Simulation summary

θ-aluminum(III) oxide [#12], V$_{\mathrm{Al}}$-V$_{\mathrm{O}}$ complex, charge +2, spin 3/2, on the Al site with 4 O at a mean 1.77 Å and the O site with 3 Al at a mean 1.83 Å, about Cs symmetry | r2SCAN on HSE06 geometries (remark: the ground state is unsure) | net spin on all the Al atoms -0.06 electrons | net spin on all the O atoms 3.06 electrons
wurtzite aluminium nitride, C$_{\mathrm{N}}$-V$_{\mathrm{N}}$ complex, charge -1, spin 1/2, about Cs symmetry | DFT-HSE06 | net spin on all the Al atoms 0.72 electrons | net spin on all the C atoms 0.00 electrons | net spin on all the N atoms 0.28 electrons